First-principles data

N1 S1 Se2 Y4 (P2/m) by r2SCAN meta-GGA → elastic constant C46 21.5 GPa
Au1 Ge3 La2 (C2/m) by r2SCAN meta-GGA → elastic constant C11 104 GPa, elastic constant C12 51.4 GPa, elastic constant C13 49.7 GPa, elastic constant C22 166 GPa, elastic constant C23 51.9 GPa, elastic constant C33 171 GPa